## GaAs:Sn (F-43m, N_Sn = 6.9×10²⁰ cm⁻³, 3.12% of As sites), neutral dopants in a periodic supercell, undoped r2SCAN lattice parameters, without SOC
TASK on r²SCAN geometries results
remark: not checked against measurements
L-valley energy relative to the conduction band minimum in the undoped host: 0.337 eV
L-valley energy relative to the conduction band edge (doped minus undoped): 0.007 eV